At the r2SCAN level, the (20-1) surface of Sc5TaC4 (C2/m) (ending in half a plane of Sc over Sc and 2 C) shows a shift of the outer Sc atoms toward the vacuum, relative to the slab midplane of -0.31 Å.
According to r²SCAN+U, the (010) Zn2MnTa2O8 surface (C2/c) (terminated by 4 O over 2 O) has a surface energy γ of 1.14 J m-2.
At the r2SCAN level, a neutral missing Ni atom (VNi) in MgNi3B2 (P6422) (nickel-rich environment, lattice site 3d at (x, y, z) = (0.5, 0, 0.5)) shows a defect formation energy without geometry optimisation of 2.35 eV and a total moment difference (final − initial) of 0.0 Bohr magnetons.
According to r²SCAN with HSE06 band edges, Li on Hg's site in Ag2HgSiS4 (I-42m) has an acceptor ionization energy (0/1-) of 0.09 eV and a trap depth Ec − Et (0/1-) of 1.44 eV.